DFT results

RhMoZr2 (space group No. 225); r2SCAN; electronic density of states near the Fermi level (within about 0.2 eV) 0.756 states/eV per atom; average band velocity magnitude at EF 4.271 10⁵ m/s; isotropically averaged Drude plasma energy 5.339 eV; directionally averaged resistivity–mean free path product 10.12 10⁻¹⁶ Ω m²
Ga3La2Ca (space group No. 123), [001] axis strained uniaxially by -1.2%; r2SCAN; electronic density of states near the Fermi level (within about 0.2 eV) 0.647 states/eV per atom; strain energy 0.185 meV/atom; stress along the uniaxial loading direction (positive for tension) -0.499 GPa